DFT results

Crystal, Symmetry, Case, Theory, Remark, Result
Mg5Pd4In4, No. 87, "(1 0 1)-oriented surface, 9.9 Å film", HSE06, -, work function φ 3.7 eV
Ti2SbS, No. 160, "neutral vacant antimony site (Va_Sb), 52-atom cell, from the pure elements", HSE06, doubtful: it includes the strain energy of another functional's geometry, ΔEf 2.2 eV
La2SbSe, R-3m, -, SevenNet-0 (machine-learned potential), -, elastic stiffness constant C44 33.16 GPa; Poisson's ratio (Voigt–Reuss–Hill average) 0.349; polycrystalline longitudinal sound velocity 3.708 km s⁻¹; polycrystalline transverse sound velocity 1.785 km s⁻¹; Debye temperature ΘD from the average sound velocity 188.5 K
ZnCdHg4Se2Te4, C2, -, HSE06, -, atomic volume 32 Å^3/atom